Simulation summary

With hybrid DFT (HSE06), we obtain for Hf<sub>3</sub>MnPd<sub>12</sub> (P4/mmm) (under +1.5% shear between [001] and [110]) a density of electronic states g(E) within roughly 0.4 eV on either side of the Fermi level of 0.188 states/eV per atom, a spin polarisation of the electronic states near the Fermi level of 1.72 %, an E(ε) − E(0) of 1.134 meV per atom and a shear stress τ of 1.540 GPa.
With hybrid DFT (HSE06), we obtain for MnRu2Ga (R-3m) (-1.5% biaxial strain in the (10-10) plane) a density of electronic states g(E) within roughly 0.4 eV on either side of the Fermi level of 0.464 states/eV per atom, a largest local spin magnetic moment μ<sub>spin</sub> of 3.628 μ_B, an E(ε) − E(0) of 8.584 meV per atom and a half-trace of the in-plane stress tensor (compression negative) of -7.137 GPa.
Calculations on LaCrN<sub>2</sub> (P3<sub>1</sub>21) with OFR2 yield a density of electronic states g(E) within roughly 0.4 eV on either side of the Fermi level of 0.639 states/eV per atom.
With DFT (PBEsol), we obtain for monoclinic Cu4Pb2SeSTe4 (Cm, monoclinic) a density of electronic states g(E) within roughly 0.4 eV on either side of the Fermi level of 0.545 states/eV per atom.